* bond scission of adsorbed Ru(OH) that gives RuO* and H* on ruthenium (10$\bar{1}$1): r²SCAN+rVV10//rev-vdW-DF2 (remark: this method puts whole depositions too far uphill) reaction energy for separately adsorbed reactants and products -0.25 eV
* neutral Ne atom interacting with a neutral Ga atom in vacuum, lowest state found, referenced to the free atoms: scalar-relativistic MP2 (remark: not checked against measurements) interaction energy at a separation of 1.1 Å 29.77 eV, interaction energy at a separation of 1.2 Å 18.51 eV, interaction energy at a separation of 1.3 Å 11.79 eV, interaction energy at a separation of 1.4 Å 7.713 eV, interaction energy at a separation of 1.5 Å 5.183 eV, interaction energy at a separation of 1.6 Å 3.569 eV
* monoclinic InGaZnO$_{4}$ (No. 10), substitutional cobalt impurity at the gallium site, Ga and Zn ordered in rows, charge 0, spin 2, about Cs symmetry, nucleus: Ga with 5 O at 1.88 to 2.10 Å, 3.08 Å from the atom with the most spin: DD-PBE0 on HSE06 geometries ⁶⁹Ga quadrupole coupling constant 6.12 MHz, ∫(ρ↑ − ρ↓) dV over the atom's Voronoi cell -0.002 electrons
* Cu (Fm-3m), randomly placed P atoms on Cu sites, 12.0 per 100 lattice sites: r²SCAN on PBEsol geometries Fermi-level DOS per atom 0.28 states/(eV atom)
* a 2-atom Pt cluster on Si(100)-(2×1), with one H on each dimer atom, lowest form found, including any reaction with the surface: DFT-PBEsol (remark: the same calculation in r2SCAN+rVV10 missed its lab check; it reacts with the surface, and a lower structure may well be missing) energy gain per atom on clustering of isolated adatoms (positive if clustering is favourable) 0.49 eV, E$_{f}$/atom, referenced to the bulk metal 0.72 eV
* surface step CNH$_{2}$* ⟶ NH$_{2}$* + C* on the silicon-terminated (112) facet of tetragonal MoSi$_{2}$: RPBE//rev-vdW-DF2 (remark: not checked against measurements; the surface itself rearranges) reaction energy for separately adsorbed reactants and products -0.29 eV
* missing oxygen atom in amorphous In-Ga-Zn oxide with In, Ga and Zn in the atomic ratio 3:2:1, independent structural model 2 with 174 atoms: HISS (remark: a learned potential made the glass; not checked against measurements; corrected for the glass's own relaxation) E$_{CBM}$ − ε(+2/0), each charge state in its own ground-state site 0.25 eV
* amorphous Ga-Zn oxide (Ga:Zn = 1:2), Ga atom (bonded to 4 O at 1.83 to 1.88 Å) (the 2nd highest in coupling of 3 such), defect-free, quenched sample 2: DFT-r2SCAN (remark: such values missed their lab check; a learned potential made the glass; the sign means little, as η is near 1) ⁷¹Ga quadrupole coupling C_Q (eQV_zz/h) 13.1 MHz, quadrupolar asymmetry 0.95
* Ge (Fd-3m) doped with 1.85 at.% substitutional As (8.1×10²⁰ cm⁻³), periodically doped with neutral impurities, r2SCAN cell parameters from before doping, excluding SOC, CB edge read at the L point: LAK on r²SCAN geometries (remark: not checked against measurements) doped-to-undoped band velocity ratio at the Fermi surface, corrected for supercell band folding 0.98, Bloch spectral weight of the unfolded band at the Fermi level E$_{F}$ 88 %, fraction of the band's weight on arsenic at the Fermi surface 7.4 %, pre-doping band weight on the replaced atom at E$_{F}$ 1.9 %
* bond scission of adsorbed C$_{2}$H$_{5}$ that gives CH$_{3}$CH* and H* on molybdenum (110): harmonic transition-state theory on optB88-vdW//rev-vdW-DF2 (remark: the same calculation in rev-vdW-DF2 missed its lab check on barriers) log10(k$_{f}$/s⁻¹) at 200 °C 8.0, log10(k$_{f}$/s⁻¹) at 300 °C 8.9, log10(k$_{f}$/s⁻¹) at 400 °C 9.6, log10 of the reverse rate constant in s⁻¹ at 300 °C, per site at unit coverages 5.0
* cubic SiC (No. 216), [110] tensile deformation with full transverse and shear relaxation: RPBE σ$_{true}$ (tension, ε = 15%) 42.7 GPa, σ$_{true}$ (tension, ε = 17.5%) 45.9 GPa, σ$_{true}$ (tension, ε = 20%) 48.1 GPa, σ$_{true}$ (tension, ε = 22.5%) 49.4 GPa, σ$_{true}$ (tension, ε = 25%) 50.2 GPa, σ$_{true}$ (tension, ε = 27.5%) 50.7 GPa
* reaction HF + GeH$_{2}$F(SiH$_{3}$) → GeHF$_{2}$(SiH$_{3}$) + H$_{2}$ in aqueous solution, pure water as a continuum only, non-dissociated solutes at 1 mol/L: DLPNO-CCSD(T)/CBS//B3LYP-D4 plus ωB97M-V/SMD solvation (remark: checked against only a few measurements; the continuum hydrates HF too weakly) G(products) − G(reactants) at 25 °C -37.8 kJ/mol
* amorphous In-Ga-Zn oxide (In:Ga:Zn = 2:1:1), O atom (bonded to 3 In and 1 Zn; 2.84 Å from the defect) at an O vacancy (charge 0; the missing O was bonded to 4 In; nearest metals In at 1.7 Å, In at 1.9 Å, In at 2.4 Å, In at 2.7 Å and In at 3.6 Å): LAK on r²SCAN geometries (remark: such values missed their lab check; a learned potential made the glass) ¹⁷O C_Q 2.89 MHz
* SiCl$_{2}$N(CH$_{3}$)$_{2}$* → N(CH$_{3}$)$_{2}$* + SiCl$_{2}$* over the Si-terminated (011) facet of PtSi (b < a < c): harmonic transition-state theory on RPBE//rev-vdW-DF2 log10(k$_{f}$/s⁻¹) at 200 °C 4.3, log10(k$_{f}$/s⁻¹) at 300 °C 5.9, log10(k$_{f}$/s⁻¹) at 400 °C 7.0, log10 of the reverse rate constant in s⁻¹ at 300 °C, per site at unit coverages 3.1
* interstitial oxygen just below the Al/Ir-terminated (110) surface of IrAl, 2.0 O atoms/nm², lowest-energy site within 2.15 Å below the surface: rev-vdW-DF2 smallest of the three oxygen vibration frequencies in the rigid-lattice approximation 434 cm-1, O vibrational frequency (second highest of three modes, frozen lattice) 559 cm-1, O local vibrational mode (LVM) frequency, highest of three, host frozen 586 cm-1
* wurtzite AlN with Hf on 6.25% of the cation sites and compensating vacancies on 2.08% of the cation sites, (0001) film at 0% biaxial strain, one quasi-random Al44Hf3N48 cell: r²SCAN+rVV10 (remark: not checked against measurements) ε$_{⊥}$(0) relative to c at fixed strain 8.25, c-axis static dielectric constant, strain-clamped 10.02
* tetragonal PbTiO3 (P4mm), Ta on Ti's site, with the pure elements as reservoirs: rev-vdW-DF2 with HSE06 band edges (remark: not checked against measurements) defect formation enthalpy with the Fermi energy at midgap 0.22 eV, favored charge state for the Fermi level at the gap center 1 e
* monoclinic HfO2 (P21/c), Mo on Hf's site, charge -1, spin 3/2, about C1 symmetry, nucleus: Hf with 7 O at 2.05 to 2.24 Å, 3.16 Å from the atom with the most spin: DFT-HSE06 (remark: hardly checked against measurements for such a metal; the isotropic part lacks core polarization) ¹⁷⁷Hf A-tensor eigenvalue of smallest magnitude 7.23 MHz, intermediate-magnitude principal value of the ¹⁷⁷Hf hyperfine tensor 7.58 MHz, ¹⁷⁷Hf principal hyperfine coupling constant (largest in magnitude) 7.91 MHz
* interstitial O at the coincidence interface of Pnma NiSi(010) with two sheets of graphene, one solute atom per 1.13 nm², matched at 4:21 surface cells, rotated by 12.6°, graphene strained by 2.4% and 1%: RPBE+D4 (remark: the same calculation in r2SCAN missed its lab check; an idealized interface, with no sites tried inside the graphene) Rice-Wang strengthening energy per solute atom (negative if embrittling) with the solute on the graphene fracture surface 4.38 eV
* TiO$_{2}$/GeO$_{2}$ superlattice (rutile phase, (101) stacking), 1/1 cation-layer stacking, stress-free P21/c structure, axes of ideal rutile, monodomain, clamped-cell response at 0 K: DFT-PBEsol (remark: the same calculation in r2SCAN+rVV10 missed its lab check; undoped rutile TiO2 comes out much too soft) dielectric constant κ normal to the layers, averaged over the field range ±1 MV/cm 64.4, field-induced out-of-plane polarization at 1 MV/cm 5.61 μC/cm2, out-of-plane ESD at 1 MV/cm 2.39 J/cm³
* Ta(HCl)(NH$_{2}$)Cl$_{3}$/ε-TaN(10$\bar{1}$1) (N-terminated surface): rev-vdW-DF2 q$_{Bader}$(ads) -0.73 e, work function change upon adsorption at one adsorbate per 1.12 nm² 0.11 eV, largest harmonic frequency of the adsorbed species 3416 cm-1
* InH⁺ formation via neutral loss of H$_{2}$O from InH(OH$_{2}$)⁺ in the gas phase: ωB97M-V//ωB97X-D3(BJ) (remark: not checked against measurements) fragmentation energy at 0 K 1.08 eV
* single cobalt adatom on a bare GaAs(110) surface: HSE06+D3(BJ)//r²SCAN+rVV10 (remark: the same calculation in r2SCAN+rVV10 missed its lab check on metal adatoms; it lies within the top layers, so is no ordinary adatom; D3's coefficients switch near this geometry) adsorption energy referenced to the isolated gas-phase atom (negative if bound) -2.159 eV
* a free-standing (-111) film of 5 cation layers cut from monoclinic (P21/c) ZrO2, with 3 H2O taken up on each face per 44 Å² cell: r²SCAN+rVV10 (remark: not checked against measurements; sensitive to the arrangement of H) abs(E$_{vac}$(top face) − E$_{vac}$(bottom face)) 0.00 eV, ionisation potential shift relative to the clean slab (measured from the bulk valence band maximum, averaged over the two faces) -0.95 eV